Computed values

According to HSE06, VZrS4 (space group I-4) (remark: doubtful: it includes the strain energy of another functional's geometry) has a formation energy per atom of -1.06 eV atom⁻¹.

According to MACE-MPA-0 (machine-learned potential), NO₂ScZr (space group Imma, No. 74) has a formation energy per atom of -2.64 eV atom⁻¹.

At the PET-OMat-S (machine-learned potential) level, PbCdSn2Te4 (space group Imma) (remark: without LO-TO splitting) shows an ω_max(Γ) of 110 cm-1.

According to TPSSh, Cs₂F₆KRh (space group Fm3̄m, No. 225) has a calculated E_gap of 3.77 eV.